r2SCAN predicts that Co4Ga3Ge (R3, No. 146) has a Ge 4s orbital occupancy per atom of 1.3, a Ge 4s-band center vs. E_F (occupied states) of -9.15 eV, a Ge 4p orbital occupancy per atom of 2.9 and a Ge 4p-band center vs. E_F (occupied states) of -4.34 eV. r2SCAN shifted to the HSE06 gap predicts that Bi2TeO6 (P21/c, No. 14) has a refractive index n for 589 nm light polarised at 17° to the c axis of 2.05, a refractive index n along [010] at λ = 589 nm of 2.08 and a principal refractive index at 589 nm (16° from a) of 2.12. r2SCAN gives Y2Pt4InSi3 (P-4m2) a shortest Pt–Si distance of 2.33 Å, a shortest Pt–In distance of 2.63 Å and a shortest Y–Pt distance of 3.15 Å. r2SCAN predicts that ScAm2TaO7 (Imma, No. 74) has a mean net atomic charge of Sc from Bader analysis of 2.13 e, a mean net atomic charge of Am from Bader analysis of 2.09 e, a mean net atomic charge of Ta from Bader analysis of 3.04 e and a mean net atomic charge of O from Bader analysis of -1.34 e. r2SCAN+rVV10 gives LiNpICl4 (C2/m, No. 12) an energy above hull (E_hull) of 120 meV per atom, a cohesive energy (E_coh) of 3.83 eV per atom, a crystal density of 4.06 g/cc and a heat of formation with spin-orbit effects included of -1.931 eV per atom. r2SCAN predicts that LaCoNb2N4 (Cmcm, No. 63) has a principal EFG component V_zz at the La site of -12.1 ×10²¹ V/m², an asymmetry parameter of the electric field gradient at La of 0.60, a modulus of the lanthanum nuclear quadrupole coupling e²Qq/h of 60.3 MHz, a frequency of the uppermost La NQR line of 12.4 MHz, a principal EFG component V_zz at the Co site of 3.58 ×10²¹ V/m² and an asymmetry parameter of the electric field gradient at Co of 0.77. r2SCAN+U predicts that CuZnAs2O7 (P21/c, No. 14) has a principal EFG component V_zz at the Cu site of -18.8 ×10²¹ V/m², an asymmetry parameter of the electric field gradient at Cu of 0.60, a modulus of the copper nuclear quadrupole coupling e²Qq/h of 100 MHz, a frequency of the uppermost Cu NQR line of 53.0 MHz, a principal EFG component V_zz at the Zn site of 4.46 ×10²¹ V/m² and an asymmetry parameter of the electric field gradient at Zn of 0.27. r2SCAN gives Th6TcIn2 (P-62m, No. 189) an ε_2 at 3 eV excluding the intraband (Drude) term of 14 and an ε_2 at 5 eV excluding the intraband (Drude) term of 6.6.